First-principles data

According to B2GP-PLYP-D3(BJ)//ωB97X-D3(BJ), gaseous NHEt (name: ethylaminyl radical) has an adiabatic electron affinity of 0.51 eV.